DFT results

Within r²SCAN, the neutral point defect As_In (site 3 of 7) in rhombohedral In7PAs4Sb2 (R3m) (42-atom cell) is found to have an average outward displacement of the defect's nearest neighbors of -0.014 Å and a maximum host-atom displacement of 0.084 Å.
A neutral Se vacancy in CaYSeS (R3m) (28-atom cell) was studied in r²SCAN, where its average outward displacement of the defect's nearest neighbors equals -0.043 Å and its maximum host-atom displacement equals 0.064 Å.